Simulation summary

PdNiIn4 in Fmmm, magnesium substituting for indium, 1 in 16 by HSE06 → density of states within about 0.4 eV of the Fermi level 0.342 states/eV per atom
CrFe4Rh in F-43m, neutral Fe vacancy, 24-atom cell by PBEsol (remark: doubtful) → mean outward shift of the defect site's first shell of neighbours -0.119 Å, largest shift of a host atom 0.138 Å
γ-indium monoselenide, sheet, 1 layer by HSE06+D3 → computed smallest direct gap 2.409 eV, hole mass (harmonic mean over directions) 3.746 m_e; vs experiment: bulk InSe (rhombohedral, R3m): smallest direct gap 1.35 eV
WMoSTe3 in P21/m, sheet, 2 layers by HSEsol → computed band gap 1.23 eV
HfO2 in Pca21, Pb substituting for Hf, 6.25% Pb by rev-vdW-DF2 → computed widest gap near the Fermi level 2.561 eV, computed gap between filled and empty levels 2.561 eV; vs experiment: undoped HfO2 (phase not stated): band gap 5.6 eV
Cd4SeSPo2 in I-4 by PBEsol → transverse speed of sound in a polycrystal 1.421 km/s, elastic Debye temperature 151.2 K
Zr3NO in R-3, (0001)-oriented surface, 10.4 Å film by HISS → work function 4.26 eV
TiMnFeAl in F-43m, (110) surface, 8.2 Å film by PBEsol (remark: doubtful) → mean distance to the nearest neighbour 2.428 Å, distance between the film's outermost nuclei 6.454 Å, shortest distance between two atoms 2.369 Å